| Crystal | System | Method | Remark | Result |
|---|---|---|---|---|
| H2PO4⁻-mediated Si–O bond scission in the SiO2 model cluster Si(OSiH3)2F-OSiH3 in water | 3 additional explicit water molecules, 1 M etchant, associative pathway, not the lowest path found | PBE0-D3(BJ)/SMD//B3LYP-D4 | this method missed its lab check | ΔG‡ at 25 °C (maximum rise in G from the reactants or any prior minimum) 51.4 kJ mol⁻¹ |
| F⁻-induced Ge–O bond scission of Ge(OH)3-OH in water | 3 additional explicit water molecules, 1 M etchant, associative pathway, not the lowest path found | ωB97M-V/SMD//B3LYP-D4 | this method missed its lab check | ΔG‡ at 25 °C (maximum rise in G from the reactants or any prior minimum) 71.3 kJ mol⁻¹ |
| HF-induced splitting of GeH3-SiH3 (SiGe model cluster) at its Ge–Si bond under aqueous conditions | 1 M etchant, +3 explicit H2O, direct reaction, no adduct formed | DLPNO-CCSD(T)/CBS//B3LYP-D4 plus ωB97M-V/SMD solvation | this method missed its lab check; ωB97M-V's barriers for Ge and SiGe are far above those from measured etch rates | ΔG‡ at 25 °C (maximum rise in G from the reactants or any prior minimum) 186.8 kJ mol⁻¹; log10 of the pseudo-first-order Eyring rate constant per bond in s⁻¹ at 25 °C and 1 mol/L etchant -19.9 |
| aqueous cleavage of the Si-O bond of Si(SiH3)3-OH (a cluster model of silicon) by HF2⁻ | 3 extra explicit H2O, [etchant] = 1 M, associative pathway | ωB97M-V/C-PCM//B3LYP-D4 | this method missed its lab check | ΔG‡ at 25 °C (maximum rise in G from the reactants or any prior minimum) 53.7 kJ mol⁻¹; log10 of the pseudo-first-order Eyring rate constant per bond in s⁻¹ at 25 °C and 1 mol/L etchant 3.4 |
| Si–N bond-breaking reaction between OH⁻ and a cluster mimicking silicon nitride (SiF3-NH2) under aqueous conditions | 3 extra explicit H2O, [etchant] = 1 M, associative pathway | r²SCAN-D4/SMD//B3LYP-D4 | this method missed its lab check; ωB97M-V's Si-N barriers are far below those from measured etch rates | ΔG‡ at 25 °C (maximum rise in G from the reactants or any prior minimum) 34.7 kJ mol⁻¹; log10 of the pseudo-first-order Eyring rate constant per bond in s⁻¹ at 25 °C and 1 mol/L etchant 6.7 |
| aqueous cleavage of the Si-O bond of SiF3-OAs(OH)2 (a cluster model of arsenic-doped oxide) by HF with H3O⁺ | explicit solvation by 3 extra waters, 1 molar etchant in preassociated form, associative channel, distinct from the lowest channel identified | ωB97M-V/SMD//B3LYP-D4 | this method missed its lab check | ΔG‡ at 25 °C (maximum rise in G from the reactants or any prior minimum) 33.1 kJ mol⁻¹ |
| OH⁻-induced rupture of the Si–Cl bond of SiCl(OH)2-Cl in aqueous media | 1 M etchant, +3 explicit H2O, direct reaction, no adduct formed | r²SCAN-D4/SMD//B3LYP-D4 | this method missed its lab check | ΔG‡ at 25 °C (maximum rise in G from the reactants or any prior minimum) 53.1 kJ mol⁻¹; log10 of the pseudo-first-order Eyring rate constant per bond in s⁻¹ at 25 °C and 1 mol/L etchant 3.5 |
| attack of H3PO4(aq) that breaks the Si–N bond of Si(NH2)2F-NHSiH3 (a cluster representing silicon nitride) | 6 extra explicit H2O, [etchant] = 1 M, associative pathway | ωB97M-V/C-PCM//B3LYP-D4 | this method missed its lab check; probably overstates the barrier, as another protonated group would leave first; ωB97M-V's Si-N barriers are far below those from measured etch rates | ΔG‡ at 25 °C (maximum rise in G from the reactants or any prior minimum) 38.8 kJ mol⁻¹; log10 of the pseudo-first-order Eyring rate constant per bond in s⁻¹ at 25 °C and 1 mol/L etchant 6.0 |
| aqueous cleavage of the Si-Si bond of Si(OH)-Si under the dimer of a nine-atom cage cut from Si(100) and capped with H (a cluster model of silicon) by F⁻ | 3 extra explicit H2O, [etchant] = 1 M, associative pathway | PBE0-D3(BJ)/SMD//B3LYP-D4 | this method missed its lab check | ΔG‡ at 25 °C (maximum rise in G from the reactants or any prior minimum) 56.8 kJ mol⁻¹; log10 of the pseudo-first-order Eyring rate constant per bond in s⁻¹ at 25 °C and 1 mol/L etchant 2.8 |
| Si–Si oxidation reaction between the HO2⁻ anion and the Si(SiH3)2(OH)–SiH3 molecular cluster model of silicon in water | no further explicit waters, etchant at 1 mol/L, an alternative to the lowest path found, multistep oxidation | ωB97M-V/SMD//B3LYP-D4 | this method missed its lab check; rough, as a constrained structure stands in for a saddle; with so few waters the separated reactants lie too high, so the etchant seems too reactive | ΔG‡ at 25 °C (maximum rise in G from the reactants or any prior minimum) 42.5 kJ mol⁻¹ |
| cleavage of the Si–C bond in Si(OH)2F-CH2SiH3 (model cluster for SiC or SiCO) by aqueous OH⁻ | 3 extra explicit H2O, [etchant] = 1 M, associative pathway | LC-ωPBE-D3(BJ)/SMD//B3LYP-D4 | this method missed its lab check | ΔG‡ at 25 °C (maximum rise in G from the reactants or any prior minimum) 127.7 kJ mol⁻¹; log10 of the pseudo-first-order Eyring rate constant per bond in s⁻¹ at 25 °C and 1 mol/L etchant -9.6 |
| Si-Ge oxidation reaction of SiF3-GeH3 (a molecular model of SiGe) with aqueous peroxyacetic acid | explicit solvation by 3 extra waters, 1 molar etchant, oxidation in more than one elementary step | ωB97M-V/SMD//B3LYP-D4 | this method missed its lab check; ωB97M-V's barriers for Ge and SiGe are far above those from measured etch rates | ΔG‡ at 25 °C (maximum rise in G from the reactants or any prior minimum) 49.5 kJ mol⁻¹; log10 of the pseudo-first-order Eyring rate constant per bond in s⁻¹ at 25 °C and 1 mol/L etchant 4.1; log10 of the dilute-limit bimolecular TST rate constant per bond in M⁻¹ s⁻¹ at 25 °C 4.1 |
| aqueous SiF3-OSiH3 + F⁻ reaction (Si–O cleavage, SiO2 cluster model) | 3 additional explicit water molecules, 1 M etchant, associative pathway, not the lowest path found | DLPNO-CCSD(T)/CBS//B3LYP-D4 plus ωB97M-V/SMD solvation | this method missed its lab check; rough, as a constrained structure stands in for a saddle | ΔG‡ at 25 °C (maximum rise in G from the reactants or any prior minimum) 56.2 kJ mol⁻¹ |
| Si–N bond-breaking reaction between HF2⁻ and a cluster mimicking silicon nitride (SiF3-NH2) under aqueous conditions | 3 extra explicit H2O, [etchant] = 1 M, associative pathway | DLPNO-CCSD(T)/CBS//B3LYP-D4 plus ωB97M-V/SMD solvation | this method missed its lab check; another path, with a much lower barrier, may be taken instead; ωB97M-V's Si-N barriers are far below those from measured etch rates | ΔG‡ at 25 °C (maximum rise in G from the reactants or any prior minimum) 44.1 kJ mol⁻¹; log10 of the pseudo-first-order Eyring rate constant per bond in s⁻¹ at 25 °C and 1 mol/L etchant 5.1 |
| aqueous cleavage of the Si-O bond of Si(OH)3-OCH3 (a cluster model of deposited SiO2) by HF with H3O⁺ | associative mechanism, 3 additional explicit waters, preformed etchant complex at 1 mol/L | PBE0-D3(BJ)/SMD//B3LYP-D4 | this method missed its lab check | ΔG‡ at 25 °C (maximum rise in G from the reactants or any prior minimum) 59.2 kJ mol⁻¹; log₁₀(k_TST/s⁻¹) per bond (25 °C, [preassociated etchant] = 1 M) 2.4 |
| Si–O bond cleavage in SiH3–OSiH3 (hydrogen silsesquioxane cluster model) by HF with H3O⁺ in aqueous solution | explicit solvation by 3 extra waters, 1 molar etchant in preassociated form, associative channel, distinct from the lowest channel identified | DLPNO-CCSD(T)/CBS//B3LYP-D4 plus ωB97M-V/SMD solvation | this method missed its lab check; rough, as a constrained structure stands in for a saddle | ΔG‡ at 25 °C (maximum rise in G from the reactants or any prior minimum) 67.7 kJ mol⁻¹ |